{"formula": "Li-doped m-Hf0.5Zr0.5O2 (P21/c), 6.25 cat% Li, with 4.69% compensating O vacancies", "case": "no applied stress, one SQS realization with cell contents Hf15Zr15Li2O61", "xc": "PBEsol", "remark": "not checked against measurements", "orientationally averaged ε∞": 4.92}
{"formula": "tetragonal Hf0.5Zr0.5O2:La,V (P42/nmc, 9.38% La and 9.38% V relative to all cations)", "case": "no applied stress, one SQS realization with cell contents Hf13Zr13La3V3O64", "xc": "r2SCAN", "remark": "not checked against measurements; the tetragonal cell is distorted, and is tetragonal only on average", "orientationally averaged ε∞": 5.00}
{"formula": "HfO2 in the tetragonal P42/nmc structure with Y replacing 6.25% of the cations and H replacing 3.12% of the anions", "case": "no applied stress, one SQS realization with cell contents Hf30Y2O62H2", "xc": "r2SCAN+rVV10", "remark": "not checked against measurements", "orientationally averaged ε∞": 4.75}
{"formula": "tetragonal Hf0.5Zr0.5O2:Ba,Ta (P42/nmc, 3.12% Ba and 6.25% Ta relative to all cations)", "case": "no applied stress, one SQS realization with cell contents Zr15Hf14Ta2BaO64", "xc": "r2SCAN", "remark": "not checked against measurements; the tetragonal cell is distorted, and is tetragonal only on average", "orientationally averaged ε∞": 4.85}
{"formula": "polar orthorhombic (Pca21) HfO2 with N on 1.56% of the anion sites and H on 1.56% of the anion sites", "case": "stress-free, Hf32O62NH cell", "xc": "r2SCAN+rVV10", "remark": "not checked against measurements", "orientationally averaged ε∞": 4.79}
{"formula": "polar orthorhombic (Pca21) Hf0.5Zr0.5O2 with Sr on 3.12% of the cation sites and Ta on 6.25% of the cation sites", "case": "stress-free, one quasi-random Zr15Hf14Ta2SrO64 cell", "xc": "HSE06", "remark": "not checked against measurements", "orientationally averaged ε∞": 4.57}
{"formula": "Hf0.5Zr0.5O2:(Sc,V) in the polar Pca2₁ phase, on 9.38% and 9.38% of cation sites respectively", "case": "no applied stress, one SQS realization with cell contents Hf13Zr13Sc3V3O64", "xc": "r2SCAN", "remark": "not checked against measurements", "orientationally averaged ε∞": 5.13}
{"formula": "ZrO2:(Mg,Nb) in the polar Pca2₁ phase, on 6.25% and 12.5% of cation sites respectively", "case": "no applied stress, one SQS realization with cell contents Zr26Nb4Mg2O64", "xc": "r2SCAN", "remark": "not checked against measurements", "orientationally averaged ε∞": 5.12}
{"formula": "ZrO2 in the monoclinic P21/c phase, V substituting on 6.25% of cation sites and N on 3.12% of anion sites", "case": "no applied stress, one SQS realization with cell contents Zr30V2O62N2", "xc": "r2SCAN+rVV10", "remark": "not checked against measurements", "orientationally averaged ε∞": 5.07}
{"formula": "polar orthorhombic HfO2 (space group 29) with cation-site Eu at 18.8% and compensating O vacancies on 4.69% of the O sublattice", "case": "no applied stress, one SQS realization with cell contents Hf26Eu6O61", "xc": "HSE06", "remark": "not checked against measurements; the polar phase is strongly distorted; a more distorted form of the stress-free polar phase is lower", "orientationally averaged ε∞": 4.28}
{"formula": "Hf0.5Zr0.5O2, tetragonal, S.G. P42/nmc, C on 3.12% of anion sites, compensating O vacancies on 3.12% of O sites", "case": "no applied stress, one SQS realization with cell contents Hf16Zr16C2O60", "xc": "HSE06", "remark": "not checked against measurements; the tetragonal cell is distorted, and is tetragonal only on average", "orientationally averaged ε∞": 4.81}
{"formula": "monoclinic (P21/c) HfO2 with Ba on 3.12% of the cation sites and Ta on 6.25% of the cation sites", "case": "stress-free, one quasi-random Hf29Ta2BaO64 cell", "xc": "r2SCAN+rVV10", "remark": "not checked against measurements", "orientationally averaged ε∞": 4.66}
{"formula": "t-HfO2:Ag (P42/nmc) with 6.25% Ag on the cation sublattice and 4.69% charge-compensating V_O on the O sublattice", "case": "no applied stress, one SQS realization with cell contents Hf30Ag2O61", "xc": "HSE06", "remark": "not checked against measurements; the tetragonal cell is distorted, and is tetragonal only on average", "orientationally averaged ε∞": 4.37}
{"formula": "polar orthorhombic (Pca21) HfO2 with Sr on 6.25% of the cation sites and W on 6.25% of the cation sites", "case": "stress-free, one quasi-random Hf28Sr2W2O64 cell", "xc": "r2SCAN", "remark": "not checked against measurements", "orientationally averaged ε∞": 4.79}
{"formula": "ZrO2, tetragonal, S.G. P42/nmc, C on 3.12% of anion sites, compensating O vacancies on 3.12% of O sites", "case": "relaxed lattice, Zr32C2O60 simulation cell", "xc": "LDA", "remark": "not checked against measurements", "orientationally averaged ε∞": 5.92}
{"formula": "Hf0.5Zr0.5O2 in the tetragonal P42/nmc structure with Al replacing 6.25% of the cations and Cl replacing 3.12% of the anions", "case": "no applied stress, one SQS realization with cell contents Hf15Zr15Al2O62Cl2", "xc": "r2SCAN+rVV10", "remark": "not checked against measurements; the tetragonal cell is distorted, and is tetragonal only on average; the cell is held, and may deform if free", "orientationally averaged ε∞": 4.82}
{"formula": "monoclinic (P21/c) HfO2 with Al on 12.5% of the cation sites and W on 6.25% of the cation sites", "case": "stress-free, one quasi-random Hf26Al4W2O64 cell", "xc": "PBEsol", "remark": "not checked against measurements", "orientationally averaged ε∞": 4.96}
{"formula": "monoclinic P21/c HfO2 co-doped with Sr (3.12%) and Ta (6.25%) on the cation sublattice", "case": "no applied stress, one SQS realization with cell contents Hf29Ta2SrO64", "xc": "r2SCAN", "remark": "not checked against measurements", "orientationally averaged ε∞": 4.59}